First-principles data

compound  case  method  shortest N-Mg bond length between adsorbate and surface [Å]  largest Δr(N–H) upon adsorption [Å]
NH$_3$ adsorbed on the clean MgO(100) surface  coverage 0.71 per nm², intact  r2SCAN+rVV10  2.23  0.002